Calculations on Ti3ZnO (space group P63/mmc) with DFT-PBEsol yield a mean atomic volume of 13 A^3/atom.
Calculations on Sc2TeSe3 (space group P1) (-4.5% biaxial strain in the (010) plane) with PET-OMat-S (machine-learned potential) yield a mean atomic volume of 25 A^3/atom.
Calculations on BeZn₃Te₄ (space group P4̄3m, No. 215) (+1.5% biaxial strain in the (001) plane) with DFT (r2SCAN) yield a mean atomic volume of 27 A^3/atom.
With PET-OMat-S (machine-learned potential), we obtain for RbCuS (space group P63/mmc) a mean atomic volume of 24 A^3/atom.